DFT results

MS2 run on Ti2As (I4/mmm, no. 139) finished: density of states within about 0.2 eV of the Fermi energy = 0.661 states/eV per atom
HLE17 run on ZrRuFePb (F-43m) finished: density of states within about 0.2 eV of the Fermi energy = 0.228 states/eV per atom, avg. Fermi velocity v_F = 1.958 10⁵ m/s
DFT (PBEsol) run on MnV3Hf2 (R-3m, no. 166) finished: density of states within about 0.2 eV of the Fermi energy = 1.225 states/eV per atom, Voigt–Reuss–Hill shear modulus = 46.99 GPa, modulus of elasticity (Hill average) = 129.5 GPa, elastic modulus C11 = 236.3 GPa, elastic modulus C12 = 136.6 GPa, elastic modulus C13 = 149.0 GPa
DFT-LDA run on Ru2Ge (Fm-3m, no. 225) finished: density of states within about 0.2 eV of the Fermi energy = 1.293 states/eV per atom, avg. Fermi velocity v_F = 4.536 10⁵ m/s
DFT-LDA run on AlNiMoTi (F-43m, no. 216) finished: density of states within about 0.2 eV of the Fermi energy = 1.120 states/eV per atom, avg. Fermi velocity v_F = 2.346 10⁵ m/s
r2SCAN+rVV10 run on Al4CuCoTa4 (Amm2, no. 38) finished: density of states within about 0.2 eV of the Fermi energy = 0.460 states/eV per atom, spin polarization near E_F = 12.08 %, largest atomic spin magnetic moment = 1.454 μB
r2SCAN meta-GGA run on GaCoMn2 (F-43m, no. 216), +2.4% biaxial strain in the (111) plane, other dimensions held finished: density of states within about 0.2 eV of the Fermi energy = 0.483 states/eV per atom, avg. Fermi velocity v_F = 4.048 10⁵ m/s, spin polarization near E_F = -8.82 %, largest atomic spin magnetic moment = 3.719 μB, E_strain = 16.84 meV atom⁻¹, average of the two in-plane principal stresses (tension taken as positive) = 8.065 GPa
r2SCAN meta-GGA run on Hf3BN2 (Immm), -1.5% biaxial strain in the (001) plane finished: density of states within about 0.2 eV of the Fermi energy = 0.213 states/eV per atom, E_strain = 9.557 meV atom⁻¹, average of the two in-plane principal stresses (tension taken as positive) = -8.474 GPa
r2SCAN meta-GGA run on hexagonal SnNi3, +2.4% uniaxial strain along [1-100] finished: density of states within about 0.2 eV of the Fermi energy = 0.592 states/eV per atom, E_strain = 4.815 meV atom⁻¹, uniaxial stress (tension positive) = 4.984 GPa
HSE06 hybrid DFT run on LaRh2B2P (I4/mmm) finished: density of states within about 0.2 eV of the Fermi energy = 0.057 states/eV per atom, Voigt–Reuss–Hill shear modulus = 43.54 GPa, modulus of elasticity (Hill average) = 119.3 GPa, elastic modulus C11 = 298.8 GPa, elastic modulus C12 = 154.9 GPa, elastic modulus C13 = 80.72 GPa
TM run on Ta4N3 (I4/mmm, no. 139), +2.4% uniaxial strain along [001] finished: density of states within about 0.2 eV of the Fermi energy = 0.298 states/eV per atom
mBEEF run on Sc2Ru3Ir (R-3m), on the lattice of Sc2Fe3Ir finished: density of states within about 0.2 eV of the Fermi energy = 0.685 states/eV per atom
r2SCAN meta-GGA run on ZnPdSrBa (R3m, no. 160), on the lattice of BaSrPdAl finished: density of states within about 0.2 eV of the Fermi energy = 0.663 states/eV per atom, Drude plasma energy ħω_p averaged over directions = 2.727 eV, basal-plane Drude plasma energy ħω_p = 2.743 eV, unscreened plasma frequency along c = 2.694 eV, ρ_0λ averaged over transport directions = 31.33 10⁻¹⁶ Ω m², ρλ perpendicular to the c-axis = 31.39 10⁻¹⁶ Ω m²
HSE06 hybrid DFT run on PtTa7 (I4/mmm, no. 139) finished: density of states within about 0.2 eV of the Fermi energy = 0.580 states/eV per atom
PBEsol+SOC run on chi-Co3W, -1% biaxial strain in the (0001) plane finished: density of states within about 0.2 eV of the Fermi energy = 0.797 states/eV per atom, largest atomic spin magnetic moment = 0.322 μB, maximum absolute local orbital moment = 0.012 μB
r2SCAN meta-GGA run on SnNiAg (P4/nmm, no. 129) finished: density of states within about 0.2 eV of the Fermi energy = 0.567 states/eV per atom, Drude plasma energy ħω_p averaged over directions = 5.699 eV, basal-plane Drude plasma energy ħω_p = 6.158 eV, unscreened plasma frequency along c = 4.647 eV, ρ_0λ averaged over transport directions = 9.815 10⁻¹⁶ Ω m², ρλ perpendicular to the c-axis = 8.582 10⁻¹⁶ Ω m²
PBEsol+D3(BJ) run on Cu2MgCa3 (P4/mmm, no. 123) finished: density of states within about 0.2 eV of the Fermi energy = 0.828 states/eV per atom
HSE06 hybrid DFT run on Ru2NbV3 (P4/mmm, no. 123) finished: density of states within about 0.2 eV of the Fermi energy = 0.715 states/eV per atom
DFT (PBEsol) run on InSc2C (R3m, no. 160) finished: density of states within about 0.2 eV of the Fermi energy = 0.618 states/eV per atom, avg. Fermi velocity v_F = 3.053 10⁵ m/s
HSE06 hybrid DFT run on CsCl-type ZnRh, on the lattice of RhAl finished: density of states within about 0.2 eV of the Fermi energy = 0.345 states/eV per atom, avg. Fermi velocity v_F = 9.713 10⁵ m/s
r2SCAN+rVV10 run on IrPt3Si2 (Cm, no. 8) finished: density of states within about 0.2 eV of the Fermi energy = 0.178 states/eV per atom
optB88-vdW run on CoZrMg (Cmcm, no. 63) finished: density of states within about 0.2 eV of the Fermi energy = 0.692 states/eV per atom
DFT-LDA run on Co4IrNb (F-43m, no. 216) finished: density of states within about 0.2 eV of the Fermi energy = 1.701 states/eV per atom, spin polarization near E_F = -55.64 %, largest atomic spin magnetic moment = 1.313 μB
r2SCAN+SOC run on CuRhAg2 (P4mm, no. 99), on the lattice of Ir2RhCu finished: density of states within about 0.2 eV of the Fermi energy = 0.833 states/eV per atom